polar Pca2₁ phase of ZrO2 with 12.5 cat.% B and compensating vacancies on 3.12% of O sites, relaxed lattice parameters and positions (zero stress), one Zr28B4O62 SQS, no configurational averaging by r2SCAN+rVV10 (remark: not checked against measurements; the polar phase is strongly distorted) -> polycrystalline bulk modulus in the Hill approximation 170 GPa, modulus of rigidity (Hill average) 76 GPa
FE-phase ZrO2 (Pca21) with [Y] = 12.5% of cation sites, compensating [V_O] = 3.12% of O sites and the dopants filling consecutive cation c-planes one by one, fully relaxed Zr28Y4O62 supercell by HSE (remark: not checked against measurements; the polar phase is strongly distorted) -> polycrystalline bulk modulus in the Hill approximation 196 GPa, modulus of rigidity (Hill average) 87 GPa
Pca2₁ ZrO2 with 3.12% La on cation sites and 1.56% F on anion sites, relaxed lattice parameters and positions (zero stress), one Zr31LaO63F SQS, no configurational averaging by GGA-PBEsol (remark: not checked against measurements) -> polycrystalline bulk modulus in the Hill approximation 202 GPa, modulus of rigidity (Hill average) 99 GPa
polar orthorhombic (Pca2_1) ZrO2, Al on 3.12% of cation sites, Y on 3.12% of cation sites, compensating O vacancies on 1.56% of O sites, relaxed lattice parameters and positions (zero stress), one Zr30AlYO63 SQS, no configurational averaging by r2SCAN+rVV10 (remark: not checked against measurements) -> polycrystalline bulk modulus in the Hill approximation 200 GPa, modulus of rigidity (Hill average) 98 GPa
polar Pca2₁ phase of Hf0.5Zr0.5O2 with 12.5 cat.% La and compensating vacancies on 3.12% of O sites, relaxed lattice parameters and positions (zero stress), one Hf14Zr14La4O62 SQS, no configurational averaging by HSE (remark: not checked against measurements; the polar phase is strongly distorted) -> polycrystalline bulk modulus in the Hill approximation 187 GPa, modulus of rigidity (Hill average) 83 GPa
polar orthorhombic (Pca2_1) ZrO2, Al on 6.25% of cation sites, Gd on 6.25% of cation sites, compensating O vacancies on 3.12% of O sites, relaxed lattice parameters and positions (zero stress), one Zr28Al2Gd2O62 SQS, no configurational averaging by r2SCAN+rVV10 (remark: not checked against measurements; a more distorted form of the stress-free polar phase is lower) -> polycrystalline bulk modulus in the Hill approximation 187 GPa, modulus of rigidity (Hill average) 84 GPa
polar orthorhombic (Pca2_1) Hf0.5Zr0.5O2, Al on 6.25% of cation sites, Si on 3.12% of cation sites, compensating O vacancies on 1.56% of O sites, relaxed lattice parameters and positions (zero stress), one Zr15Hf14Al2SiO63 SQS, no configurational averaging by GGA-PBEsol (remark: not checked against measurements; uncertain, as one strain is very soft) -> polycrystalline bulk modulus in the Hill approximation 192 GPa, modulus of rigidity (Hill average) 68 GPa
polar orthorhombic (Pca2_1) Hf0.5Zr0.5O2, Al on 12.5% of cation sites, Ti on 6.25% of cation sites, compensating O vacancies on 3.12% of O sites, relaxed lattice parameters and positions (zero stress), one Hf13Zr13Al4Ti2O62 SQS, no configurational averaging by r2SCAN+rVV10 (remark: not checked against measurements; a more distorted form of the stress-free polar phase is lower; uncertain, as one strain is very soft) -> polycrystalline bulk modulus in the Hill approximation 156 GPa, modulus of rigidity (Hill average) 74 GPa
polar orthorhombic HfO2 (space group 29) with a cation-site Ce fraction of 25%, relaxed lattice parameters and positions (zero stress), one Hf24Ce8O64 SQS, no configurational averaging by GGA-PBEsol (remark: not checked against measurements) -> polycrystalline bulk modulus in the Hill approximation 213 GPa, modulus of rigidity (Hill average) 91 GPa
12.5 cat.% La + 6.25 cat.% Ce co-doped tetragonal Hf0.5Zr0.5O2 (P42/nmc) with compensating O vacancies on 3.12% of O sites, relaxed lattice parameters and positions (zero stress), one Hf13Zr13La4Ce2O62 SQS, no configurational averaging by r2SCAN+rVV10 (remark: not checked against measurements; the tetragonal cell is distorted, and is tetragonal only on average) -> polycrystalline bulk modulus in the Hill approximation 198 GPa, modulus of rigidity (Hill average) 77 GPa
tetragonal (P42/nmc) Hf0.5Zr0.5O2:Mn with Mn at a cation-site fraction of 3.12% and compensating V_O at an O-site fraction of 1.56%, relaxed lattice parameters and positions (zero stress), one Zr16Hf15MnO63 SQS, no configurational averaging by r2SCAN+rVV10 (remark: not checked against measurements) -> polycrystalline bulk modulus in the Hill approximation 175 GPa, modulus of rigidity (Hill average) 59 GPa
polar orthorhombic (Pca2_1) Hf0.5Zr0.5O2, Al on 3.12% of cation sites, Sc on 3.12% of cation sites, compensating O vacancies on 1.56% of O sites, relaxed lattice parameters and positions (zero stress), one Hf15Zr15AlScO63 SQS, no configurational averaging by HSE (remark: not checked against measurements) -> polycrystalline bulk modulus in the Hill approximation 197 GPa, modulus of rigidity (Hill average) 101 GPa